First-principles data

ordered NaIn0.5Ga0.5Se2 (I-4) by HSE (remark: doubtful: it includes the strain energy of another functional's geometry) → ΔH_mix relative to NaGaSe2 (I-42d) and NaInSe2 (I-42d) 1.591 meV/atom